DFT results

Crystal  Symmetry  System  Functional  Remark  Result
MnVAs2  P-3m1  -  DFT-LDA  -  DOS within ~0.2 eV of EF 0.840 states/eV per atom; average Fermi velocity 2.515 10⁵ m/s; spin polarization near EF -20.07 %; maximum spin magnetic moment on a single atom 2.187 Bohr magnetons
Bi2RuFeO6  R3  -  PET-OMat-S (machine-learned potential)  without LO-TO splitting  maximum zone-center phonon frequency (no LO-TO splitting) 605 1/cm
CdHgZnSe3  Imm2  cell parameters taken from CdHgZnS3  DFT-LDA  -  calculated VBM–CBM gap 0.3 eV
LuIn2Bi2As  P-6m2  at 0.5 GPa  DFT (PBE)  -  DOS within ~0.2 eV of EF 0.054 states/eV per atom